DFT results

- PdS3Si (C2/m): TASK hole mass (harmonic mean over directions) 1.596 m_e
- Ge3LaOs (I4mm): DFT-r2SCAN resistivity times mean free path, ρλ (along c) 13.36 10⁻¹⁶ Ω m²